Simulation summary

ferroelectric orthorhombic HfO2, C–vacancy defect pair (C_{O}–V_{O}), charge -1, spin 1/2, on the O site with 3 Hf at a mean 2.10 Å and the O site with 4 Hf at a mean 2.18 Å, about C1 symmetry, nucleus: Hf with 6 O at 2.09 to 2.21 Å, with the most spin | PBEsol on HSE06 geometries (remark: hardly checked against measurements for such a metal; this charge is never the stable one; the electron may be partly the host's own; the orbital term is left out, and may be large; the isotropic part lacks core polarization) | ¹⁷⁷Hf isotropic hyperfine parameter a_iso: 283 MHz | dipolar ¹⁷⁷Hf hyperfine coupling constant T (A∥ = a_iso + 2T): 15.5 MHz